| Formula | Theory | Remark | Result |
|---|---|---|---|
| Co(0001) with Ti on 1/4 of the lattice sites of the first layer | RPBE | the added element's arrangement is assumed | ε$_d$ − E$_F$ of surface-layer Co -1.29 eV; ε$_d$ − E$_F$ of surface-layer Ti 0.72 eV |
| epitaxial two-monolayer Co film constrained to the in-plane lattice of its Cu(111) substrate | GGA-PBEsol | the added element's arrangement is assumed | ε$_d$ − E$_F$ of surface-layer Co -1.36 eV |
| Ir(111) with Co in a quarter of its top layer | GGA-PBEsol | the added element's arrangement is assumed | ε$_d$ − E$_F$ of surface-layer Co -1.36 eV; ε$_d$ − E$_F$ of surface-layer Ir -2.11 eV |